A surface O atom (bonded to 2 Al, and to Al of the adsorbate; accepting an H bond from O; level with the adsorbate-free surface's top heavy atom) beside the adsorbed product of the step O-AlEt2* + O3 → O-AlEt(CH2CH2-OOOH)* (earlier: AlEt3 monomer binds at O-H and loses Et as C2H6) on hydroxylated α-Al2O3(0001), with 15.3 bridging OH per nm² (coverage 0.73 per nm²) was studied in HSE06 ΔSCF on r²SCAN+rVV10 geometries (remark: its lab check passed, but had no case like this; the product may have lower forms), where its O 1s BE (vs. E_vac of the adsorbate-free surface, one-point calibration to experiment) equals 533.73 eV and its binding energy offset of the oxygen 1s photoemission peak from the substrate's own peak equals -0.42 eV.